First-principles data

The reaction N-H* + HfCp(NMe2)3 → N-Hf(C5H5)(NMe2)2* + HNMe2 (HfCp(NMe2)3 = (cyclopentadienyl)tris(dimethylamido)hafnium) at a full inhibitor layer of benzenethiol (bound by PhSH + NH2* → C6H5S* + NH3; 3.4 per nm²) on a-Si$_3$N$_4$ with 4.3 NH$_2$/nm² and 4.3 NH/nm² (in-plane cell area 1.16 nm², pressure of the gas 10 Pa) was studied in transition-state theory on ωB97M-V//r²SCAN+rVV10 (remark: not checked against measurements; from a constrained structure, not a true saddle; its edge-sharing tetrahedra may be unusually reactive; one patch of a glass that a learned potential made; the slab has a lower form; with estimated vibrations), where its log10 k$_{fwd}$ (k$_{fwd}$ in s⁻¹, adsorbed reactant) at 250 °C equals -55.6. The reaction [C4H9N]H* + Ru(EtCp)2 → [C4H9N]Ru(EtCp)* + EtCpH (Ru(EtCp)2 = bis(ethylcyclopentadienyl)ruthenium) at a full inhibitor layer of butylamine (bound by BuNH2 → C4H10N* + ½ H2; 2.5 per nm²) on pristine Ru(0001) (in-plane cell area 1.57 nm², pressure of the gas 10 Pa) was studied in transition-state theory on optB88-vdW//r²SCAN+rVV10 (remark: not checked against measurements; an unconfirmed saddle; with estimated vibrations), where its log10 k$_{fwd}$ (k$_{fwd}$ in s⁻¹, adsorbed reactant) at 250 °C equals -9.9. The reaction Ru(PhEt)(Et-chd·H)* + H2 → RuH(PhEt)(Et-chd·H)* + H* (with that H on an atom that held the fragment) on methylated amorphous SiO2 (a model of SiOCH), with 2.8 Si-CH3 and 1.4 OH per nm², carrying the product of O-H* + Ru(PhEt)(Et-chd) → O-Ru(PhEt)(Et-chd·H)* (1.45 nm² cell, gas at 10 Pa) was studied in transition-state theory on ωB97M-V//r²SCAN+rVV10 (remark: not checked against measurements; a lower path may exist; one patch of a glass that a learned potential made; the slab may have a lower form), where its log10 k$_{fwd}$ (k$_{fwd}$ in s⁻¹, adsorbed reactant) at 250 °C equals -1.5. The reaction PhSH → SPh* + H* (by S-H scission; PhSH = benzenethiol) on amorphous Al$_2$O$_3$ film surface with an areal OH density of 7.2/nm² (in-plane cell area 1.11 nm², pressure of the gas 10 Pa) was studied in transition-state theory on optB88-vdW//r²SCAN+rVV10 (remark: r2SCAN+rVV10 missed its lab check on sticking probabilities; one patch of a glass that a learned potential made; the slab has a lower form; with estimated vibrations), where its log10 k$_{fwd}$ (k$_{fwd}$ in s⁻¹, adsorbed reactant) at 250 °C equals 4.0. Within transition-state theory on optB88-vdW//r²SCAN+rVV10, the reaction Ru(EtCp)2 → C14H17Ru* + H* (by C-H scission; Ru(EtCp)2 = bis(ethylcyclopentadienyl)ruthenium) at a full inhibitor layer of 1-octanethiol (bound by OctSH → C8H17S* + ½ H2; 6.1 per nm²) on pristine Cu(111) (in-plane cell area 1.48 nm², pressure of the gas 10 Pa) (remark: not checked against measurements; a structure isn't fully relaxed; a surface atom is drawn up, over an unknown barrier; from a constrained structure, not a true saddle; with estimated vibrations) is found to have a log10 k$_{fwd}$ (k$_{fwd}$ in s⁻¹, adsorbed reactant) at 250 °C of -74.5. Within transition-state theory on optB88-vdW//r²SCAN+rVV10, the reaction Hf(OtBu)4 → C16H35HfO4* + H* (by C-H scission; Hf(OtBu)4 = tetrakis(tert-butoxo)hafnium) at a full inhibitor layer of butylphosphonic acid (bound by BuPO3H2 → PC4H10O3* + ½ H2; 5.4 per nm²) on pristine W(110) (in-plane cell area 1.48 nm², pressure of the gas 10 Pa) (remark: not checked against measurements; a surface atom is drawn up, over an unknown barrier; from a constrained structure, not a true saddle; with estimated vibrations) is found to have a log10 k$_{fwd}$ (k$_{fwd}$ in s⁻¹, adsorbed reactant) at 250 °C of -64.9. The reaction O-H* + HfCp2Me2 → O-Hf(C5H5)Me2* + CpH (HfCp2Me2 = bis(cyclopentadienyl)dimethylhafnium) at a full inhibitor layer of butanethiol (bound by BuSH + OH* → C4H9S* + H2O; 3.3 per nm²) on amorphous HfO$_2$ film surface with an areal OH density of 6.7/nm² (in-plane cell area 1.19 nm², pressure of the gas 10 Pa) was studied in transition-state theory on HSE06-D3(BJ)//r²SCAN+rVV10 (remark: not checked against measurements; a surface atom is drawn up, over an unknown barrier; an unconfirmed saddle; one patch of a glass that a learned potential made; with estimated vibrations), where its log10 k$_{fwd}$ (k$_{fwd}$ in s⁻¹, adsorbed reactant) at 250 °C equals -15.9. Within transition-state theory on rev-vdW-DF2//r²SCAN+rVV10, the reaction [C5H13O2Si]* + Mo(PhEt)2 → [C5H13O2Si]Mo(PhEt)* + PhEt (Mo(PhEt)2 = bis(ethylbenzene)molybdenum) at a full inhibitor layer of trimethoxy(propyl)silane (bound by Si(nPr)(OMe)3 → SiC5H13O2* + CH2O* + ½ H2; 2.0 per nm²) on pristine Mo(110) (in-plane cell area 1.54 nm², pressure of the gas 10 Pa) (remark: not checked against measurements; from a constrained structure, not a true saddle; with estimated vibrations) is found to have a log10 k$_{fwd}$ (k$_{fwd}$ in s⁻¹, adsorbed reactant) at 250 °C of -2.3. The reaction MoCl5 → MoCl4* + Cl* at a full inhibitor layer of aniline (bound by aniline + OH* → C6H6N* + H2O; 2.3 per nm²) on hydroxylated monoclinic ZrO2(-111), with 4.5 bridging OH per nm² (1.33 nm² cell, gas at 10 Pa) was studied in transition-state theory on HSE06-D3(BJ)//r²SCAN+rVV10 (remark: not checked against measurements; an unconfirmed saddle; other bonds change too; with estimated vibrations), where its log10 k$_{fwd}$ (k$_{fwd}$ in s⁻¹, adsorbed reactant) at 400 °C equals 9.6. Within transition-state theory on optB88-vdW//r²SCAN+rVV10, the reaction Ru(tmm)(CO)3 → Ru(tmm)(CO)2* + CO* (Ru(tmm)(CO)3 = tricarbonyl(trimethylenemethane)ruthenium) at a full inhibitor layer of (dimethylamino)trimethylsilane (bound by SiMe3(NMe2) → SiC5H14N* + ½ H2; 2.0 per nm²), less one molecule per cell, on pristine Co(0001) (in-plane cell area 1.47 nm², pressure of the gas 10 Pa) (remark: not checked against measurements; from a constrained structure, not a true saddle; with estimated vibrations) is found to have a log10 k$_{fwd}$ (k$_{fwd}$ in s⁻¹, adsorbed reactant) at 250 °C of 10.1. The reaction SiMe3(NMe2) → SiMe3* + NMe2* (SiMe3(NMe2) = (dimethylamino)trimethylsilane) on pristine Pt(111) (in-plane cell area 1.07 nm², pressure of the gas 10 Pa) was studied in transition-state theory on rev-vdW-DF2//r²SCAN+rVV10 (remark: this method missed its lab check on sticking probabilities; its electronic state is in doubt; with estimated vibrations), where its log10 k$_{fwd}$ (k$_{fwd}$ in s⁻¹, adsorbed reactant) at 250 °C equals 2.8. Within transition-state theory on rev-vdW-DF2//r²SCAN+rVV10, the reaction O-H* + HfCp(OMe)3 → O-Hf(OMe)3* + CpH (HfCp(OMe)3 = (cyclopentadienyl)trimethoxohafnium) on amorphous MoO$_3$ with an OH density of 4.1 nm⁻², as a model of native Mo oxide (in-plane cell area 1.46 nm², pressure of the gas 10 Pa) (remark: this method missed its lab check on sticking probabilities; includes a rearrangement of the surface; one patch of a glass that a learned potential made; with estimated vibrations) is found to have a log10 k$_{fwd}$ (k$_{fwd}$ in s⁻¹, adsorbed reactant) at 250 °C of 5.7. The reaction Mo(NtBu)2(NMe2)2 → Mo(NtBu)(NMe2)2* + NtBu* (Mo(NtBu)2(NMe2)2 = bis(tert-butylimido)bis(dimethylamido)molybdenum) on clean (001) surface of C54-type TiSi$_2$ (in-plane cell area 1.57 nm², pressure of the gas 10 Pa) was studied in transition-state theory on rev-vdW-DF2//r²SCAN+rVV10 (remark: this method missed its lab check on sticking probabilities; a lower path may exist; includes a rearrangement of the surface; other bonds change too; the adsorbed molecule has a nearly broken bond; the slab has a lower form; with estimated vibrations), where its log10 k$_{fwd}$ (k$_{fwd}$ in s⁻¹, adsorbed reactant) at 250 °C equals 12.6. Within transition-state theory on rev-vdW-DF2//r²SCAN+rVV10, the reaction Mo(cht)(CO)3 → Mo(cht)(CO)2* + CO* (Mo(cht)(CO)3 = tricarbonyl(cycloheptatriene)molybdenum) at a full inhibitor layer of butanethiol (bound by BuSH → C4H9S* + ½ H2; 5.6 per nm²), less one molecule per cell, on clean TiN(100) surface (in-plane cell area 1.78 nm², pressure of the gas 10 Pa) (remark: not checked against measurements; from a constrained structure, not a true saddle; the reference layer relaxed to a lower form; with estimated vibrations) is found to have a log10 k$_{fwd}$ (k$_{fwd}$ in s⁻¹, adsorbed reactant) at 250 °C of -31.7. The reaction Si-H* + HfCp2Me2 → Si-Me* + HfH(C5H5)2Me (HfCp2Me2 = bis(cyclopentadienyl)dimethylhafnium) on Si(100)-(2×1), with one H on each dimer atom (1.18 nm² cell, gas at 10 Pa) was studied in transition-state theory on optB88-vdW//r²SCAN+rVV10 (remark: r2SCAN+rVV10 missed its lab check on sticking probabilities; with estimated vibrations), where its log10 k$_{fwd}$ (k$_{fwd}$ in s⁻¹, adsorbed reactant) at 250 °C equals -0.3.